Computed values

formula	symmetry	experiment	method	remark	result
tetragonal strontium germanide SrGe2	I4/mmm, no. 139	-	LDA	-	DOS within ~0.2 eV of E_F 0.512 states/eV per atom; average Fermi velocity 4.766 10⁵ m/s
tetragonal intermetallic W4Mo3	I4mm, no. 107	-	PBEsol	-	DOS within ~0.2 eV of E_F 0.791 states/eV per atom
rhombohedral lithium iron oxide LiFeO2	R-3m, no. 166	LiFeO2 (tetragonal, I41/amd): ordered moment = 4.5 μB (for Fe, 77 K)	PBE	-	DOS within ~0.2 eV of E_F 0.653 states/eV per atom; average Fermi velocity 0.533 10⁵ m/s; degree of spin polarisation around E_F -100 %; highest spin magnetic moment among all atomic sites 0.948 μB
rhombohedral indium gallium selenide InGaSe3	R3c, no. 161	-	LAK	doubtful	DOS within ~0.2 eV of E_F 0.012 states/eV per atom